DFT results

1. HfPtS6Ti in Cm: DFT-HSE06 (remark: doubtful: it includes the strain energy of another functional's geometry) formation energy per atom -1.16 eV/atom
2. N6Sn3W in Cmc2_1: PET-OMAD-S (machine-learned potential) formation energy per atom 0.09 eV/atom
3. CoCu5Al in I4mm: GAM (remark: doubtful: it includes the strain energy of another functional's geometry) formation energy per atom 0.06 eV/atom
4. O6Pb2RuTi in P4/mmm: DFT-r2SCAN formation energy per atom -1.86 eV/atom
5. GeMgO5Sn in C2/c: DFT (LDA) (remark: doubtful: it includes the strain energy of another functional's geometry) formation energy per atom -2.22 eV/atom
6. CoNi3 in I4/mmm: DFT-r2SCAN formation energy per atom 0.00 eV/atom
7. CuS in C2/m: TM (remark: doubtful: it relaxed to a cell whose proportions differ from the given one's by over 8%) formation energy per atom -0.13 eV/atom [observed: CuS (P63/mmc): formation enthalpy = -53.14 kJ/mol (298 K)]
8. MnNi5Ga4 in P4/mmm: DFT-PBEsol formation energy per atom -0.33 eV/atom
9. YCoZn4 in F-43m: DFT-r2SCAN formation energy per atom -0.17 eV/atom
10. Al2Ir2NiSiTi3 in Amm2: DFT-PBEsol formation energy per atom -0.82 eV/atom
11. AgAl4Co3 in P4/mmm: MACE-MPA-0 (machine-learned potential) formation energy per atom -0.46 eV/atom
12. F3Ge3O4P in R3: SevenNet-0 (machine-learned potential) (remark: doubtful: it includes the strain energy of another functional's geometry) formation energy per atom -1.89 eV/atom
13. In2Ta3Ti3 in I4mm: DFT-HSE06 formation energy per atom -0.15 eV/atom
14. MoP2 in Cmc2_1: optB86b-vdW (remark: doubtful: it includes the strain energy of another functional's geometry) formation energy per atom -0.56 eV/atom
15. FeNaO3 in R-3: LAK (remark: doubtful: it includes the strain energy of another functional's geometry) formation energy per atom -1.53 eV/atom
16. GeNa2O4Pb in I222: MACE-MPA-0 (machine-learned potential) formation energy per atom -1.67 eV/atom
17. Zr2BiAs in R-3m: RPA@r2SCAN formation energy per atom -0.83 eV/atom
18. C2TaTi5 in Pm: DFT-r2SCAN (remark: doubtful: it includes the strain energy of another functional's geometry) formation energy per atom -0.50 eV/atom
19. Ag5Pt2 in I4/mmm: DFT-PBEsol formation energy per atom 0.01 eV/atom
20. Co3Ge in Fm-3m: MACE-MPA-0 (machine-learned potential) formation energy per atom -0.05 eV/atom
21. CaMgSi2Zn in I-4m2: MACE-MPA-0 (machine-learned potential) formation energy per atom -0.31 eV/atom
22. Sb2SnSrZn in Cmc2_1: PET-MAD-S 1.6 (machine-learned potential) formation energy per atom -0.47 eV/atom
23. BaNb4O6 in P4/mmm: WC formation energy per atom -2.61 eV/atom
24. Sr2B2O5 in Immm: MACE-MPA-0 (machine-learned potential) formation energy per atom -2.91 eV/atom